r2SCAN run on Pt5Cu (space group Cmmm), (010) surface, 11.6 Å film finished: mean nearest-neighbor separation = 2.698 Å, geometric slab thickness excluding atomic radii = 9.607 Å, smallest interatomic separation = 2.682 Å
GFN1-xTB (tight binding) run on Nb2WSe4S2 (space group Cm) (remark: doubtful: it includes the strain energy of another functional's geometry) finished: excess enthalpy over a mechanical mixture of C2/m Nb2WSe6 and C2/m Nb2WS6 = -37.05 meV per atom
optB88-vdW run on TcBr3 (space group Pmmn) finished: near-Fermi-level density of states (DOS, window half-width ≈ 0.4 eV) = 0.955 states/eV per atom
PBEsol run on Y5Si3 (space group P63/mcm), Bi substituting for Si, 1 in 12 finished: near-Fermi-level density of states (DOS, window half-width ≈ 0.4 eV) = 0.688 states/eV per atom
HSE06 run on IrRhNi2Al4 (space group P4/mmm) (remark: doubtful: it includes the strain energy of another functional's geometry) finished: ΔE_f = -0.97 eV per atom
SOGGA run on Nb2Rh2InSb (space group I-42d), neutral Nb vacancy, 24-atom cell finished: theoretical occupied-unoccupied gap = 0.000 eV
PBEsol run on Cu4ZrS4 (space group I-42m), (001) surface, 10.7 Å film finished: ionization potential = 5.81 eV
r2SCAN run on La2Pd4AgSi3 (space group P-4m2), Sb_Si center (4-fold site), sublattice concentration 1/12 finished: substitutional energy = -0.73 eV
PBEsol run on (11-20)-oriented NaNdSe2 surface (space group R-3m), 8.4 Å thick layer finished: mean nearest-neighbor separation = 2.830 Å, geometric slab thickness excluding atomic radii = 6.383 Å, smallest interatomic separation = 2.787 Å
r2SCAN+D3(BJ)-ATM run on (110)-oriented Y3ScAl4 surface (space group P4/mmm), 9.9 Å thick layer finished: near-Fermi-level density of states (DOS, window half-width ≈ 0.2 eV) = 0.534 states/eV per atom
r2SCAN+SOC run on Ti2Ag (space group I4/mmm) finished: near-Fermi-level density of states (DOS, window half-width ≈ 0.4 eV) = 0.736 states/eV per atom
HSE06 run on BaReF6 (space group R-3m) finished: lattice parameter along the a axis = 7.537 Å, c-axis length = 7.437 Å, density ρ = 5.956 g/cm^3, mean nearest-neighbor separation = 2.063 Å, smallest interatomic separation = 1.953 Å